Calculated properties

According to r2SCAN+U, Li4FeRuO6 in C2 has a computed direct gap E_g^dir of 1.38 eV. At the r2SCAN shifted to the HSE06 gap level, LiHC2O2 in P-1 shows a long-wavelength refractive index of 1.69, an optical permittivity ε_opt of 2.86, a refractive index at a wavelength of 589 nm of 1.73, a Δn (long-wavelength limit) of 0.405, a 589 nm birefringence of 0.455 and an Abbe value of 24. At the r²SCAN level, La6NiAg in I4/mmm shows a 11 component of the elastic stiffness tensor in Voigt notation of 53.9 GPa, a 12 component of the elastic stiffness tensor in Voigt notation of 30.3 GPa, a 13 component of the elastic stiffness tensor in Voigt notation of 26.3 GPa, a 33 component of the elastic stiffness tensor in Voigt notation of 48.5 GPa, a 44 component of the elastic stiffness tensor in Voigt notation of 16.8 GPa and a 66 component of the elastic stiffness tensor in Voigt notation of 23.5 GPa. At the r²SCAN level, ScPt2B in P6222 shows a 11 component of the elastic stiffness tensor in Voigt notation of 277 GPa, a 12 component of the elastic stiffness tensor in Voigt notation of 152 GPa, a 13 component of the elastic stiffness tensor in Voigt notation of 151 GPa, a 33 component of the elastic stiffness tensor in Voigt notation of 253 GPa and a 44 component of the elastic stiffness tensor in Voigt notation of 43.1 GPa. At the r²SCAN level, MgHfIr2 in P4/mmm shows a bare conduction-electron plasma energy E_p of 3.13 eV, a smallest principal Drude plasma energy ħω_p of 0.90 eV, a lowest bulk plasmon energy of 16.85 eV, a plasmonic FOM (−Re ε/Im ε) at 633 nm of 0.23, a solar absorptance of an opaque sample of 42 % and a T_lum (film thickness 10 nm) of 24 %. At the r2SCAN shifted to the HSE06 gap level, Cs4Rb2Zn2O5 in C2/m shows an energy at which direct absorption first reaches 1 per micrometre of 3.20 eV, a computed optical absorption onset relative to E_g of 0.16 eV, an energy at which direct absorption first reaches 10 per micrometre of 4.69 eV, a direct contribution to the absorption coefficient at 589 nm of 0.00 per μm and a limiting efficiency of a 0.5-micrometre-thick solar cell based on the direct absorption spectrum of 2.6 %. According to r²SCAN, Ca2CuNiN2 in Pmmm has a shear elastic modulus of 56.3 GPa, a Young's modulus (Y) of 144 GPa, a Poisson's ratio ν of 0.28, a calculated density of 4.29 g cm⁻³, a bulk modulus (K) of 104 GPa and a universal elastic anisotropy index of 1.4. According to r2SCAN+rVV10, PdSBr2 in P-1 has a 4d-projected electron count per Pd site in the occupied bands of 8.9, an occupied Pd 4d band centre relative to the VBM of -2.30 eV, a 3p-projected electron count per S site in the occupied bands of 4.1, an occupied S 3p band centre relative to the VBM of -4.00 eV, a 4p-projected electron count per Br site in the occupied bands of 5.2 and an occupied Br 4p band centre relative to the VBM of -2.59 eV. According to r2SCAN+U, Rb4K2Fe2O5 in C2/m has a 44 component of the elastic stiffness tensor in Voigt notation of 11.4 GPa, a 55 component of the elastic stiffness tensor in Voigt notation of 22.9 GPa, a 66 component of the elastic stiffness tensor in Voigt notation of 13.7 GPa, a 15 component of the elastic stiffness tensor in Voigt notation of 10.6 GPa, a 25 component of the elastic stiffness tensor in Voigt notation of -1.7 GPa and a 35 component of the elastic stiffness tensor in Voigt notation of 7.3 GPa. According to r²SCAN, ZrRhGe in Pnma has an intensity reflection coefficient at 450 nm of 48 %, an intensity reflection coefficient at 550 nm of 48 %, an intensity reflection coefficient at 633 nm of 53 % and an intensity reflection coefficient at 650 nm of 53 %. At the HSE06 level, Ba8Al10O5(BO3)12 in P-1 shows a computed direct gap E_g^dir of 6.25 eV and a computed E_gap with SO coupling of 6.25 eV. According to r²SCAN, La4CoCu2 in C2/m has a bulk modulus of 40 GPa. At the r²SCAN level, Re2Co21B6 in Fm-3m shows a total spin moment M_spin with spin–orbit coupling (SOC) of 23.37 μB per formula unit. At the r2SCAN+rVV10 level, beryllium polonide in P63mc shows an electron effective mass in the ab plane of 0.40 m₀ and a m_e* along c of 0.26 m₀. According to r²SCAN, Ca2Au6In3 in Cmmm has a mean Bader basin volume V_Bader of Ca of 13.2 Å³, a mean Bader basin volume V_Bader of Au of 26.2 Å³ and a mean Bader basin volume V_Bader of In of 21.7 Å³. At the r²SCAN level, ScNi3Zn9 in C2/m shows a real part of the dielectric function at 633 nm of -3.4 and an absorptive part ε_2 of the complex permittivity for 633 nm light of 19. At the HSE06 level, CeEuN2 in R-3m shows a computed E_gap of 0.00 eV. At the r2SCAN+rVV10 level, CrPTeS3 in C2/m shows an occupied Te 5p band centre relative to the VBM of -2.35 eV, a 3p-projected electron count per S site in the occupied bands of 4.5 and an occupied S 3p band centre relative to the VBM of -3.09 eV. At the r²SCAN level, CuCmS2 in P21/c shows an E_f of -1.53 eV per atom. According to r2SCAN+rVV10, C10H6CoN6NaO8 in P-1 has a 45 component of the elastic stiffness tensor in Voigt notation of -9.4 GPa, a 46 component of the elastic stiffness tensor in Voigt notation of -4.9 GPa and a 56 component of the elastic stiffness tensor in Voigt notation of -1.3 GPa. At the r²SCAN level, LiB5O7(OH)2 in P21/c shows a lithium electric field gradient (V_zz) of -0.021 ×10²¹ V/m², an EFG asymmetry parameter η at the Li site of 0.82, an absolute value of eQV_zz/h at the lithium nucleus of 0.020 MHz and a highest NQR transition frequency for Li of 0.011 MHz. At the r²SCAN level, Pd3Au3Ga2 in P-62m shows an imaginary part of the interband dielectric function at 3 eV of 10 and an imaginary part of the interband dielectric function at 5 eV of 6.5. According to r2SCAN + spin-orbit coupling, TiFeIn5 in P4/mmm has a MAE per unit volume of -1.11 MJ/m³ and a magnetocrystalline energy of -1.0 meV per magnetic atom. At the r²SCAN level, Hf2RuPt in Cmcm shows an imaginary part of the interband dielectric function at 3 eV of 16 and an imaginary part of the interband dielectric function at 5 eV of 12.